Formula & Case & Method & Remark & Result \\
\hline
an adlayer of CHC on Si/Ti-terminated C54-TiSi2(131) (axes a < b < c) & 1.11 nm² cell & RPBE//rev-vdW-DF2 & not checked against measurements; the surface itself rearranges; at best metastable in rev-vdW-DF2 & mean formation energy per adsorbate (10.9 per nm², against CH4(g) and H2(g)) 4.49 eV \\
atomic chlorine overlayer on the Mo/Si-terminated tetragonal MoSi$_{2}$(110) surface & 1.25 nm² surface supercell & r2SCAN+rVV10//rev-vdW-DF2 & not checked against measurements & mean formation energy per adsorbate (10.4 per nm², against Cl2(g)) -1.81 eV; mean formation energy per adsorbate (11.2 per nm², against Cl2(g)) -1.67 eV \\